{"formula": "orthorhombic Li₃SbSe₃", "sg": "Pna2₁, No. 33", "xc": "r2SCAN+rVV10", "calculated smallest direct gap [eV]": 2.35}